Computed values

Task: estimate the ωB97X-D3(BJ) result for the gas-phase transition state en route from MoO<sub>2</sub>Br<sub>2</sub> and HI to the addition product MoO(OH)Br<sub>2</sub>I (singlet path).
Answer: imaginary frequency magnitude 1095 cm⁻¹ and Hirshfeld partial charge summed over the first reactant's atoms 0.16 e